Calculations on BiCd2SbI4 (R3m) with HSE06 yield a calculated band-gap energy of 1.07 eV. With HSE06, we obtain for BN (P6₃/mmc) a calculated band-gap energy of 4.76 eV. When BN (P63/mmc) is measured, the band gap is 6.0 eV (hexagonal (α-BN), approximate). With DD-r2SCANH with spin-orbit coupling, we obtain for Zn₂SiS₂ (Imm2) a calculated band-gap energy of 2.63 eV. Calculations on Al₂Mn₂Ca (I4/mmm) with revTPSS yield a calculated band-gap energy of 0.00 eV. With r2SCAN, we obtain for GePO₃N (P1) a calculated band-gap energy of 4.48 eV. With r2SCAN+U, we obtain for MoBaO₄ (P2₁/c) a calculated band-gap energy of 3.66 eV. Experiment gives MoBaO4 (scheelite, I41/a) an optical gap of 4.47 eV (powder, ball-milled 30 min at 850 rpm, crystallite size 27 nm, UV-Vis absorption). With r2SCAN, we obtain for Sc₂Mn₅S₈ (I4/mmm) a calculated band-gap energy of 0.00 eV. Calculations on MoW₂S₆ (P3m1) with HSE06 yield a calculated band-gap energy of 1.29 eV. With r2SCAN+U, we obtain for MoMgCa₂O₆ (P2₁/c) a calculated band-gap energy of 2.99 eV. Calculations on wurtzite BeTe (P6₃mc) with HSEsol yield a calculated band-gap energy of 2.80 eV. Experimentally, BeTe (F-43m) has a band gap of 2.8 eV. With HSE06, we obtain for ThAlGa₃BaN₆ (P1) a calculated band-gap energy of 3.31 eV. With HSE06, we obtain for Zr4O5N2 (I4cm) a calculated band-gap energy of 3.62 eV.